Calculated properties

Ti4SnN2O (P-6m2), (11-20) surface, 4.6 Å film
functional: HSE06
work function: 3.17 eV

Sc2AsO (R-3m, #166), O-site Cl (ClO), with 25% chlorine
functional: r²SCAN
cell length a: 3.615 angstrom
lattice constant c: 17.44 angstrom
average distance from the dopant site to its 6 nearest neighbors: 2.589 angstrom
relative change in mean atomic volume: 6.612 %

MgB2, (10-11) film, about 11 Å thick, with Al for the outermost Mg
functional: HSE06
D(E) averaged from about 0.2 eV below to about 0.2 eV above EF: 0.179 states/eV per atom

PdSnSe4 (P2/m, #10), 2D sheet, 2-layer stack
functional: HSE06+D3(BJ)
calculated bandgap energy: 0.92 eV

Co3AuN (Pm-3m, #221), Au-site Ga (GaAu), 1/8 substitution
functional: HSE06
net magnetic moment of the simulation cell (spin only): 39.3 Bohr magnetons
maximum local spin moment: 1.650 Bohr magnetons

K2MgH4 (I4/mmm), (001) surface, 6.7 Å film
functional: PBEsol+D3
IP: 3.53 eV

PdPtGe (I-4m2), (100) surface, 7.9 Å film
functional: r²SCAN
work function: 4.94 eV

Fe2CoPt2Ni (P4mm)
functional: EAM (force field)
Hill shear modulus: 52.17 GPa
E_VRH: 143.2 GPa
C11: 281.9 GPa
C12: 131.7 GPa
C13: 176.3 GPa
C33: 186.3 GPa

Sr2MgZn, (110)-oriented film, thickness: approx. 14 Å, indexing: ordered cell
functional: PBEsol
work function: 2.78 eV

AmCl3 (P63/m), (10-10) surface, 12.7 Å film
functional: HSE06
maximum local spin moment: 5.782 Bohr magnetons

intermetallic MoAl4 (Cm), Bi at the Al position (site 1 of 7), 2.08% Bi
functional: r²SCAN
cell length a: 5.265 angstrom
lattice constant b: 17.77 angstrom
lattice constant c: 5.215 angstrom
average distance from the dopant site to its 13 nearest neighbors: 2.996 angstrom
relative change in mean atomic volume: 1.170 %

L10 TaIr
functional: PBEsol
remark: without LO-TO splitting
highest optical phonon frequency at Γ: 179 cm^-1

(110)-oriented MnCu2Ga surface (Fm-3m, #225), thickness t = 6.2 Å
functional: PBEsol
work function: 4.67 eV

(110)-oriented CuZn3Ga surface (Cmcm, #63), thickness t = 8.1 Å
functional: PBEsol
D(E) averaged from about 0.2 eV below to about 0.2 eV above EF: 0.317 states/eV per atom

VRu, (110)-oriented film, thickness ≈ 8 Å
functional: LDA
D(E) averaged from about 0.2 eV below to about 0.2 eV above EF: 1.137 states/eV per atom

Ba3CaSe4 (Cmmm, #65)
functional: PBEsol
volume: 32.7 Å^3/atom

(100)-oriented Cd3Hg2S5 surface (Imm2, #44), thickness t = 8.3 Å
functional: r²SCAN
electron affinity χ: 4.48 eV

TiNbNi (Ima2), (010) surface, 6.1 Å film
functional: r2SCAN+rVV10
surface energy: 2.69 J m-2

Ti6ZnSn (P4/mmm, #123)
functional: PBEsol
D(E) averaged from about 0.4 eV below to about 0.4 eV above EF: 1.201 states/eV per atom
mixing enthalpy with respect to Pm-3m Ti3Sn and Pm-3m Ti3Zn: -6.845 meV atom⁻¹

In4Ga2TeSe5 (P3m1, #156), Ga-site Si (SiGa) (next to 1 In and 3 Se), 1/6 substitution
functional: HSE06+D3(BJ)
calculated widest DOS gap near the Fermi level EF: 0.391 eV
calculated E_gap (HOMO-LUMO): 0.000 eV

(110)-oriented Ca2Ti2SnO8 surface (C2/m, #12), thickness t = 5.3 Å
functional: PBEsol
surface energy: 0.85 J m-2

Zr2TiMoC4 (P-1, #2), C-site Ge (GeC) (next to 2 Mo, 1 Ti and 3 Zr), 1/16 substitution
functional: PBEsol
remark: doubtful: the cell may not be fully relaxed
D(E) averaged from about 0.4 eV below to about 0.4 eV above EF: 0.366 states/eV per atom

CsB3H3 (Fm-3m, #225), neutral native Cs interstitial (Cs_i), supercell size: 28 atoms
functional: PBEsol
remark: doubtful
net magnetic moment of the simulation cell (spin only): 0.332 Bohr magnetons
maximum local spin moment: 0.016 Bohr magnetons

La5YC3Se3 (Cm, #8)
functional: vdW-DF3-opt1
E_form: -1.10 eV/atom